compound, space group, theory, remark, result
monoclinic K3La2ThS6, No. 12, r²SCAN+rVV10, -, average QTAIM atomic volume of K 21.0 Å3; average QTAIM atomic volume of La 21.9 Å3; average QTAIM atomic volume of Th 22.2 Å3; average QTAIM atomic volume of S 34.3 Å3
rhombohedral Li2TlCrBr6, No. 146, r²SCAN+U+rVV10, -, mh (∥ ab) 2.4 m_e; effective hole mass along the crystallographic c axis 8.3 m_e
monoclinic SrSbS3, No. 12, r²SCAN+rVV10, -, density-of-states mass of conduction electrons 1.1 m_e; conduction band effective density of states Nc at 300 K 2.9e+19 per cm³; energy separation to the next conduction band 0.46 eV; effective hole mass 0.20 m_e; valence band DOS mass 1.2 m_e; effective density of states for holes at T = 300 K 3.3e+19 per cm³
Sc3AuZn, Cmcm, r2SCAN meta-GGA, -, V/N 20.1 Å3/atom
YZr3Rh4, R-3m, r2SCAN meta-GGA, -, real part of the dielectric function at 633 nm 0.15; imaginary dielectric function ε2(633 nm) 18
tetragonal CaIr2GaAs, No. 129, r2SCAN meta-GGA, -, compression modulus 149 GPa
monoclinic RbLiHgF4, No. 11, r²SCAN shifted to the HSE06 gap, -, refractive index along the b axis at 589 nm 1.55; principal refractive index at 589 nm (27° from a) 1.57; principal index of refraction at λ = 589 nm with vibration direction 38° from c 1.58
LaPdSn, Pnma, r2SCAN meta-GGA, "metallic, and in good metals electrons carry most of the heat", bulk-to-shear modulus ratio 2.79; speed of longitudinal sound waves 3.81 km/s; shear-wave speed cs 1.88 km/s; Debye-averaged speed of sound 2.11 km/s; Debye temperature 216 K; glass limit of κ_lat 0.50 W/(m·K)
monoclinic K2AcBiTe4, No. 10, r²SCAN shifted to the HSE06 gap + spin-orbit coupling, -, calculated E_onset − Eg 0.30 eV; direct-transition absorption onset at α = 10 × 10⁴ cm⁻¹ 1.94 eV; absorption coefficient at 589 nm from direct transitions 20 per μm; ideal solar conversion efficiency of a 0.5 micron thick PV cell without phonon-assisted absorption 23.8 %
monoclinic BaCaCoN2, No. 12, r2SCAN meta-GGA, -, bulk-to-shear modulus ratio 2.32; speed of longitudinal sound waves 4.45 km/s; shear-wave speed cs 2.33 km/s; Debye-averaged speed of sound 2.60 km/s; Debye temperature 290 K; glass limit of κ_lat 0.71 W/(m·K)
orthorhombic Rb2Li14Sn3O14, No. 71, r²SCAN shifted to the HSE06 gap, -, static refractive index n(0) 1.73; electronic contribution to the dielectric constant 2.98; real refractive index (589 nm) 1.75; long-wavelength Δn 0.009; double refraction for 589 nm light 0.010; Vd 45
orthorhombic La8RhAl2, No. 71, r2SCAN meta-GGA, -, electron occupation of the 3p subshell per aluminum atom 2.0; centre of gravity of the occupied Al 3p states with respect to the Fermi energy -1.34 eV
monoclinic Tl2CdF8, No. 12, r2SCAN meta-GGA, -, electric field gradient Vzz at Tl -17.1 ×10²¹ V/m²; asymmetry parameter η of the Tl EFG tensor 0.39; electric field gradient Vzz at Cd 7.89 ×10²¹ V/m²; asymmetry parameter η of the Cd EFG tensor 0.46
Ta4VSi3, I4/mcm, r2SCAN meta-GGA, -, avg. Im ε_inter for λ from 800 to 2500 nm 39
MnIn2OsO8, Cmmm, r²SCAN+U, -, Mn–O nearest-neighbor distance 1.87 Å; Os–O nearest-neighbor distance 1.87 Å; In–O nearest-neighbor distance 2.09 Å
tetragonal ordered SrMg0.5Zn1.5Pd2, No. 115, r2SCAN meta-GGA, -, imaginary part of the interband dielectric function at 0.5 eV 71; imaginary part of the interband dielectric function at 0.75 eV 59; imaginary part of the interband dielectric function at 1 eV 45; imaginary part of the interband dielectric function at 1.25 eV 26; imaginary part of the interband dielectric function at 1.5 eV 19; imaginary part of the interband dielectric function at 2 eV 12